Computed values

With DFT-HSE06, we obtain for a Ge vacancy near the interface of SiO2 on relaxed Si0.75Ge0.25(001) (Si0.75Ge0.25 side of interface 1, d = 7.9 Å, NN = 1 Ge + 3 Si) (remark: one site in one model; one charge is only metastable; not converged with the cell's size; this method missed its lab check; includes rebonding) a vertical level above valence band of Si0.75Ge0.25 (charge -2 to -3) of 1.67 eV, a relaxation energy after the vertical transition (charge -2 to -3) of 0.28 eV, a vertical level above valence band of Si0.75Ge0.25 (charge -3 to -2) of 1.11 eV, a relaxation energy after the vertical transition (charge -3 to -2) of 0.27 eV and a mass-weighted displacement ΔQ between the charge states (-2/-3) of 7.3 amu^½ Å. Calculations on a Si vacancy near the interface of HfO2/SiO2 on Si0.75Ge0.25(001) strained to Si (7.3 Å into the Si0.75Ge0.25 from interface 1, the upper (001) face of Si0.75Ge0.25 against SiO2, at a site bonded to 2 Ge + 2 Si) with DFT-HSE06 (remark: one site in one model; one charge is only metastable; a nearby site is lower; a lower state of another sort isn't counted; not converged with the cell's size; this method missed its lab check) yield a vertical level above valence band of Si0.75Ge0.25 (charge +1 to 0) of 0.21 eV, a relaxation energy after the vertical transition (charge +1 to 0) of 0.22 eV, a vertical level above valence band of Si0.75Ge0.25 (charge 0 to +1) of -0.22 eV, a relaxation energy after the vertical transition (charge 0 to +1) of 0.21 eV and a mass-weighted displacement ΔQ between the charge states (+1/0) of 5.5 amu^½ Å. Calculations on a Ge vacancy near the interface of pseudomorphic Si0.75Ge0.25 on Si(001) (2.1 Å into the Si0.75Ge0.25 from interface 1, at a site bonded to 4 Si) with DFT-HSE06 (remark: one site in one model; a nearby site is lower; a lower state of another sort isn't counted; this method missed its lab check; includes rebonding) yield a vertical level above valence band of Si0.75Ge0.25 (charge -1 to -2) of 0.87 eV, a relaxation energy after the vertical transition (charge -1 to -2) of 0.35 eV, a vertical level above valence band of Si0.75Ge0.25 (charge -2 to -1) of 0.43 eV, a relaxation energy after the vertical transition (charge -2 to -1) of 0.08 eV and a mass-weighted displacement ΔQ between the charge states (-1/-2) of 3.9 amu^½ Å.